{"compound": "rhombohedral MgO7Zn6", "space_group": "R3m, No. 160", "system": "V_Zn^0 (site 5 of 6), 42-atom simulation cell, with respect to the elemental phases", "method": "r2SCAN+D3(BJ)", "remark": "doubtful: it includes the strain energy of another functional's geometry", "formation energy E_f [eV]": 6.21}
{"compound": "orthorhombic silver gallium oxide (AgGaO2)", "space_group": "Pna21, No. 33", "system": "(100) slab, 13.6 Å slab", "method": "optB86b-vdW", "remark": "doubtful: it includes the strain energy of another functional's geometry", "specific surface energy [J m⁻²]": 1.01}